Formula; Case; Method; Remark; Reactant adsorption energy before reaction (negative means binding) [eV]; ΔE from the separated reactants to the product [eV]
bare TiO2 anatase (101); ligand transfer O* + CF4 → O-CF3* + F*, which hands F to a top Ti atom (originally bonded to 5 O), 1.55 nm² cell; r2SCAN+rVV10; not checked against measurements; -0.32; -1.36